First-principles data

Task: estimate the r²SCAN+rVV10 result for the reaction Zn-O + HBr → Zn-Br + H-O of one molecule with one Zn-O bond in a-InGaZnO$_{4}$ (at one 2.05 Å bond picked for a low transition state, with the attacked Zn bonded to 4 O, and the leaving O to 2 Ga and 2 Zn at angles of 99°, 113° and 126° to the bond, in the product) (remark: a learned potential made the glass; other bonds change too; the molecule falls apart with no barrier).
Answer: Zn–O distance for the scissile bond (attacked to departing atom) 3.02 Å, d(Zn–Br) between the attacked atom and the Br from the molecule 2.38 Å, r(Br_mol···H_transferred) 2.25 Å and separation between the departing oxygen and the hydrogen being transferred 0.98 Å

Task: estimate the r²SCAN+rVV10 result for the reaction Zn-O + H2O → Zn-OH + H-O of one molecule with one Zn-O bond in a-ZnSnO$_{3}$ (at one 2.06 Å bond picked as typical, with the attacked Zn bonded to 4 O, and the leaving O to 3 Zn and 1 Sn at angles of 86°, 109° and 118° to the bond, with the molecule beside it, before it reacts) (remark: a learned potential made the glass; other bonds change too).
Answer: Zn–O distance for the scissile bond (attacked to departing atom) 2.14 Å, d(Zn–O) between the attacked atom and the O from the molecule 2.63 Å, r(O_mol···H_transferred) 1.05 Å and separation between the departing oxygen and the hydrogen being transferred 2.87 Å